At the rev-vdW-DF2 level, atomic Cl adsorbed on Al-terminated Al3Ta(110) precovered with 17.2 Al per nm² (1.4 nm² cell) shows a shortest bond from adsorbate Cl to surface Al of 2.37 Å.